Calculated properties

| compound | system | functional | remark | shortest bond from adsorbate O to surface Ta [angstrom] |
|---|---|---|---|---|
| Si(OEt)4 adsorbed on bare cubic TaN(100), distorted | intact molecule, surface coverage 0.65 nm^-2 | vdW-DF2 | the thin slab distorts; the surface is metastable, as it has a lower form | 2.24 |
| OH/Ta(110), clean surface | intact molecule, surface coverage 0.81 nm^-2 | vdW-DF2 | at best metastable, as a reacted form is lower in r2SCAN+rVV10 | 2.28 |